Computed values

crystal; case; theory; remark; lowest Hirshfeld group spin population among the N(CH3)2 ligands; maximum Hirshfeld spin population (α − β) of one N(CH₃)₂ fragment
gaseous Hf(NH2)(NMe2)3⁻; doublet, anion of: amidotris(dimethylamido)hafnium; ωB97X-D3(BJ); the ion is at best metastable; 0.04; 0.14
gaseous GeCl(NMe2)2; name: chlorobis(dimethylamido)germanium; ωB97X-D3(BJ); -; 0.11; 0.24
gaseous HfEt(NMe2)3⁻; doublet, anion of: tris(dimethylamido)(ethyl)hafnium; ωB97X-D3(BJ); the ion is at best metastable; 0.04; 0.14
gaseous SiMe(NMe2)2; name: bis(dimethylamido)(methyl)silicon; ωB97X-D3(BJ); -; 0.11; 0.13
gaseous SiI(NMe2)3⁺; doublet, cation of: tris(dimethylamino)iodosilane; ωB97X-D3(BJ); -; 0.00; 0.49
gaseous Ta(NtBu)(NMe2)3⁻; doublet, anion of: (tert-butylimido)tris(dimethylamido)tantalum; ωB97X-D3(BJ); the ion is at best metastable; 0.04; 0.10
gaseous Zr(NH2)2(NMe2)2⁺; doublet, cation of: diamidobis(dimethylamido)zirconium; ωB97X-D3(BJ); -; 0.08; 0.92
gaseous HfCl(NMe2)3⁺; doublet, cation of: chlorotris(dimethylamido)hafnium; ωB97X-D3(BJ); -; 0.01; 0.91